transition-state theory on ωB97M-V//r2SCAN+rVV10 run on a-HfO2 with a surface OH coverage of 6.7 per nm², reaction O-H* + LaCp3 → O-La(C5H5)2* + CpH (LaCp3 = tris(cyclopentadienyl)lanthanum) at a full inhibitor layer of aniline (bound by aniline + OH* → C6H6N* + H2O; 4.2 per nm²), less one molecule per cell,, 1.19 nm² slab cell, gas phase at 10 Pa (remark: not checked against measurements; a surface atom is drawn up, over an unknown barrier; an unconfirmed saddle; one patch of a glass that a learned potential made; with estimated vibrations) finished: log10 of the net rate per site in s⁻¹, ignoring competing reactions (150 °C) = -15.0, log10 of the net rate per site in s⁻¹, ignoring competing reactions (250 °C) = -12.2, log10 of the net rate per site in s⁻¹, ignoring competing reactions (350 °C) = -10.6